Computed values

1. Ge:Al (Fd-3m, [Al] = 3.4×10²⁰ cm⁻³, 0.781% of Ge sites), periodically repeated neutral impurity with -43m point symmetry, at the pure host's r2SCAN lattice constants: r2SCAN meta-GGA (remark: not checked against measurements) mean nearest-neighbour distance of aluminum 2.448 Å, displacement of the Al atom from its ideal lattice site 0.00 Å, mean radius R_1 of the replaced atom's first coordination shell in the dopant-free host 2.458 Å